DFT results

Within HSE, a (010)-oriented surface of HfRuSi (space group Pnma, No. 62) (6.1 Å film) is found to have a calculated band gap of 0.00 eV.
Within rev-vdW-DF2, Ag-site Au (AuAg) (11-fold site) in YAg6Al4 (space group P-6m2, No. 187) (1 in 18) is found to have a density of states within about 0.4 eV of the Fermi level of 0.339 states/eV per atom.
A neutral Sn monovacancy (VSn) in Ag7Sn (space group Fm-3m, No. 225) (32-atom cell, Sn-rich) was studied in r2SCAN+rVV10+SOC, where its formation energy equals 1.21 eV.
Within GGA-PBEsol, La-site Hf (HfLa) in orthorhombic lanthanum lutetium oxide (1 in 8) is found to have a substitution energy of 2.93 eV.